First-principles data

HSE06 (partly with r2SCAN force constants) + T-matrix and Boltzmann transport gives a Ni atom occupying an Al lattice site in corundum (alumina) (orientation-averaged, defect charge -1, spin moment 2 μ_B, concentration 1·10²⁰ cm⁻³, neglecting scattering by free electrons and holes) (remark: the same calculation in r2SCAN missed its lab check on dopants that give free carriers; the defect's scattering is probably a little low; leaves out scattering by the defect's spin or reorientation) a lattice thermal conductivity reduction at 300 K of 13 % and a Δ(1/κ) at 300 K of 4.1 m K/kW.
RPBE on r2SCAN geometries predicts that W diffusion by exchange with a vacancy in Rh (rhodium) [Fm-3m] (substitutional on the Rh site, paired with V_Rh) (remark: not checked against measurements) has a migration energy for three-dimensional diffusion of 2.10 eV, a highest transition-state energy among the impurity hops, referenced to the ground-state impurity–vacancy complex of 2.10 eV and a binding energy of the solute–vacancy pair (positive values mean binding) of -0.03 eV.
r2SCAN predicts that Ga,Nb-codoped polar orthorhombic ZrO2 (Pca2₁) with 3.12% Ga and 3.12% Nb on the cation sites (stress-free boundary conditions, one quasirandom Zr30GaNbO64 simulation cell, whole-cell polarization switching that swaps polar and spacer layers) (remark: not checked against measurements; another path to the same state is lower) has a polarization switching barrier of 57.5 meV per formula unit.
LDA gives wurtzite AlN co-doped with Ca (16.7% of cation sites) and Si (16.7% of cation sites) ((0001) film, ε_xx = ε_yy = -3%, single SQS cell (Al32Ca8Si8N48), single ferroelectric domain) (remark: the same calculation in r2SCAN+rVV10 missed its lab check; functionals disagree widely) a piezoelectric modulus d33,f of a laterally clamped film along the surface normal of 2.23 pm/V.